Relaxed structures from a DFT study of HfI4 adsorbed on bare monoclinic HfO2(-111)

They can include metastable forms and reference structures, such as a clean host or a free molecule. Learned potentials proposed many of the starting structures, and made any amorphous part.

A slab (Hf37I4O72), relaxed in r2SCAN+rVV10 with the first 36 atoms held:
113
Lattice="11.8704 0 0 -4.9449 11.0328 0 0 0 30" pbc="T T F"
O 7.925 3.174 5
O 2.319 6.852 5
O -3.286 10.529 5
O 10.59 0.415 5.448
O 4.985 4.093 5.448
O -0.62 7.771 5.448
O 4.385 0.5 5.553
O -1.22 4.177 5.553
O 5.045 7.855 5.553
O 8.164 0.628 5.949
Hf 9.442 2.306 5.904
O 2.559 4.306 5.949
Hf 3.837 5.984 5.904
O -3.046 7.983 5.949
Hf -1.768 9.662 5.904
O 1.771 1.988 6.135
O 8.036 5.665 6.135
O 2.431 9.343 6.135
Hf 3.791 2.556 6.16
Hf -1.815 6.234 6.16
Hf 4.451 9.911 6.16
Hf 6.25 0.095 6.445
Hf 0.579 0.316 6.425
Hf 0.645 3.773 6.445
Hf 6.844 3.994 6.425
Hf 6.91 7.45 6.445
Hf 1.239 7.671 6.425
O 5.826 2.099 6.943
O 0.221 5.776 6.943
O 6.486 9.454 6.943
O -0.571 2.208 7.154
O 5.695 5.886 7.154
O 0.089 9.564 7.154
O 8.513 3.061 7.492
O 2.908 6.738 7.492
O -2.697 10.416 7.492
O 3.737 2.886 8.128
O -1.873 6.568 8.129
O 4.397 10.259 8.132
O 6.641 0.184 8.502
O 1.031 3.851 8.498
O 7.298 7.541 8.499
O 0.228 0.271 8.738
O 6.491 3.938 8.73
O 0.887 7.624 8.734
Hf 5.489 2.018 9.032
Hf -0.118 5.707 9.024
Hf 6.144 9.387 9.051
O 4.212 0.429 9.197
O -1.388 4.105 9.204
O 4.873 7.786 9.179
Hf -0.299 2.249 9.299
Hf 5.983 5.923 9.265
Hf 0.379 9.606 9.287
Hf 8.536 3.541 9.491
Hf 2.934 7.222 9.499
Hf -2.672 10.858 9.482
O 9.645 1.677 9.59
O 4.04 5.349 9.559
O -1.563 9.024 9.566
Hf 2.779 3.778 9.72
Hf 8.384 0.067 9.758
Hf -2.849 7.445 9.75
O 1.775 1.823 10.04
O 8.025 5.515 10.033
O 2.42 9.195 10.05
O 7.228 1.924 10.288
O 1.613 5.594 10.269
O -3.982 9.287 10.289
O 4.522 2.891 10.631
O -1.09 6.56 10.627
O 5.152 10.217 10.648
O -0.229 2.736 11.336
O 5.995 6.412 11.265
O 0.409 10.105 11.293
O 8.86 3.587 11.618
O 3.227 7.217 11.596
O -2.373 10.936 11.628
O 2.425 3.674 11.801
O -3.209 7.375 11.821
O 8.036 0.001 11.861
Hf 1.51 1.707 12.175
Hf 7.611 2.003 12.329
Hf 7.657 5.495 12.323
Hf 2.011 5.659 12.327
Hf 2.069 9.125 12.338
Hf -3.587 9.368 12.4
O 0.189 0.155 12.474
Hf 4.485 3.25 12.597
O 6.502 3.799 12.577
Hf -1.112 6.902 12.583
O 0.901 7.434 12.615
Hf 5.12 10.573 12.663
O 6.363 8.836 12.821
O 5.719 1.487 12.884
Hf -1.293 3.526 12.872
O 0.122 5.08 12.898
Hf 5.068 7.164 12.861
Hf -0.508 10.825 12.925
O -1.601 8.869 13.05
O 9.523 1.638 13.145
O 3.874 5.266 13.211
O -2.338 5.385 13.241
O 3.284 1.733 13.25
O 3.914 8.983 13.284
O 6.588 6.284 13.76
O 1.014 9.941 13.784
O 0.424 2.454 13.873
I -2.914 10.495 15.334
Hf 0.207 1.766 15.617
I 5.222 10.733 15.876
I 10.031 3.665 16.004
I 1.988 2.957 17.274
